First-principles data

N(CH3)2/RhAl(110), Al/Rh-terminated surface, slab area 1.01 × 10⁻¹⁴ cm² per cell
functional: r²SCAN+rVV10//rev-vdW-DF2
remark: not checked against measurements; the surface itself rearranges; a forced packing, past saturation
mean formation energy per adsorbate at 6.9 per nm², referenced to CH4(g), NH3(g) and H2(g): 2.78 eV

CH3CH(CH2)CH3-covered Al-terminated γ-TiAl(110), slab area 1.37 × 10⁻¹⁴ cm² per cell
functional: optB88-vdW//rev-vdW-DF2
remark: not checked against measurements; the surface itself rearranges
average formation energy per adsorbate at a coverage of 1.5 nm⁻², relative to gas-phase CH4 and H2: 2.22 eV
average formation energy per adsorbate at a coverage of 2.2 nm⁻², relative to gas-phase CH4 and H2: 2.18 eV
average formation energy per adsorbate at a coverage of 2.9 nm⁻², relative to gas-phase CH4 and H2: 2.15 eV
average formation energy per adsorbate at a coverage of 3.7 nm⁻², relative to gas-phase CH4 and H2: 2.13 eV
average formation energy per adsorbate at a coverage of 4.4 nm⁻², relative to gas-phase CH4 and H2: 2.18 eV
average formation energy per adsorbate at a coverage of 5.1 nm⁻², relative to gas-phase CH4 and H2: 2.34 eV

Cp-covered Si-terminated NiSi2(111), slab area 1.54 × 10⁻¹⁴ cm² per cell
functional: optB88-vdW//rev-vdW-DF2
remark: not checked against measurements; lies above a mixture of thinner and denser layers in rev-vdW-DF2
average formation energy per adsorbate at a coverage of 3.3 nm⁻², relative to gas-phase CH4 and H2: 5.39 eV
average formation energy per adsorbate at a coverage of 4.6 nm⁻², relative to gas-phase CH4 and H2: 5.67 eV

an adlayer of CH3O on Pt(111), 1.29 nm² cell
functional: optB88-vdW//rev-vdW-DF2
mean formation energy per adsorbate at 9.3 per nm², referenced to CH4(g), H2O(g) and H2(g): 1.68 eV
mean formation energy per adsorbate at 10.1 per nm², referenced to CH4(g), H2O(g) and H2(g): 1.82 eV
mean formation energy per adsorbate at 10.9 per nm², referenced to CH4(g), H2O(g) and H2(g): 1.98 eV

F adatom overlayer on Mo(321), slab area 1.11 × 10⁻¹⁴ cm² per cell
functional: r²SCAN+rVV10//rev-vdW-DF2
remark: may be too high, as it was run without spin
mean reaction energy per adsorbate for forming the adlayer from F2(g), at 0.9 nm⁻²: -4.95 eV
mean reaction energy per adsorbate for forming the adlayer from F2(g), at 3.6 nm⁻²: -4.96 eV
mean reaction energy per adsorbate for forming the adlayer from F2(g), at 5.4 nm⁻²: -4.92 eV
mean reaction energy per adsorbate for forming the adlayer from F2(g), at 7.2 nm⁻²: -4.75 eV
mean reaction energy per adsorbate for forming the adlayer from F2(g), at 10.8 nm⁻²: -4.56 eV
mean reaction energy per adsorbate for forming the adlayer from F2(g), at 16.2 nm⁻²: -4.23 eV

overlayer of CH species on the ZrSi2(021) slab terminated by Si atoms (bulk axes c < a < b), slab area 0.92 × 10⁻¹⁴ cm² per cell
functional: optB88-vdW//rev-vdW-DF2
remark: not checked against measurements; the surface itself rearranges
average formation energy per adsorbate at a coverage of 8.7 nm⁻², relative to gas-phase CH4 and H2: 1.42 eV
average formation energy per adsorbate at a coverage of 10.9 nm⁻², relative to gas-phase CH4 and H2: 1.57 eV

acac adlayer on mixed Co/Si-terminated CoSi2(110), 1.62 nm² cell, acac: acetylacetonate
functional: r²SCAN+rVV10//rev-vdW-DF2
remark: not checked against measurements; lies above a mixture of thinner and denser layers in rev-vdW-DF2
mean formation energy per adsorbate at 4.3 per nm², referenced to CH4(g), H2O(g) and H2(g): 5.38 eV

an adlayer of CH on Si-terminated PtSi(011) (axes b < a < c), 1.58 nm² cell
functional: optB88-vdW//rev-vdW-DF2
remark: not checked against measurements; the surface itself rearranges; lies above a mixture of thinner and denser layers in rev-vdW-DF2
average formation energy per adsorbate at a coverage of 2.5 nm⁻², relative to gas-phase CH4 and H2: 1.89 eV
average formation energy per adsorbate at a coverage of 5.1 nm⁻², relative to gas-phase CH4 and H2: 1.85 eV
average formation energy per adsorbate at a coverage of 8.9 nm⁻², relative to gas-phase CH4 and H2: 1.91 eV

an adlayer of OH on Ir(111), 1.03 nm² cell
functional: rev-vdW-DF2
average formation energy per adsorbate at a coverage of 1.0 nm⁻², relative to gas-phase H2O and H2: 0.20 eV
average formation energy per adsorbate at a coverage of 15.5 nm⁻², relative to gas-phase H2O and H2: -0.07 eV

an adlayer of atomic H on Al/Sc-terminated Al3Sc(111), 1.16 nm² cell
functional: RPBE//rev-vdW-DF2
remark: not checked against measurements; the surface itself rearranges; at best metastable in rev-vdW-DF2
mean reaction energy per adsorbate for forming the adlayer from H2(g), at 20.7 nm⁻²: 0.08 eV

atomic Br adlayer on Si-terminated Mo5Si3(110), slab area 1.01 × 10⁻¹⁴ cm² per cell
functional: RPBE//rev-vdW-DF2
remark: not checked against measurements; the surface itself rearranges
mean reaction energy per adsorbate for forming the adlayer from Br2(g), at 9.9 nm⁻²: -0.75 eV

adsorbed layer of NH on Si-terminated Mo3Si(110), slab area 1.35 × 10⁻¹⁴ cm² per cell
functional: RPBE//rev-vdW-DF2
remark: not checked against measurements
average formation energy per adsorbate at a coverage of 0.7 nm⁻², relative to gas-phase NH3 and H2: 0.12 eV
average formation energy per adsorbate at a coverage of 3.0 nm⁻², relative to gas-phase NH3 and H2: 0.09 eV
average formation energy per adsorbate at a coverage of 5.9 nm⁻², relative to gas-phase NH3 and H2: 0.09 eV
average formation energy per adsorbate at a coverage of 8.9 nm⁻², relative to gas-phase NH3 and H2: 0.19 eV